Calculated properties

When Be substituting for Ga adjacent to antisite Ga on the Sb sublattice in zinc-blende GaSb in F-43m (defect charge -1, point group C3v) is calculated with PBEsol at r2SCAN's lattice, the mean distance from Be to 3 Sb neighbours (for the defect's Be, 64-site cell, one k-point) is 2.421 Å.